Computed values

* trititanium aluminide (space group P6$_3$/mmc, No. 194): r2SCAN+rVV10 work of adhesion to Al(001) by r2SCAN+rVV10 3.44 J/m², energy of the interface with Al(001) by r2SCAN+rVV10 0.30 J/m², wetting ratio with Al(001) by r2SCAN+rVV10 1.404
* tetragonal Pt$_3$Al (space group P4/mbm, No. 127): r2SCAN+rVV10 work of adhesion to Al(001) by r2SCAN+rVV10 5.38 J/m²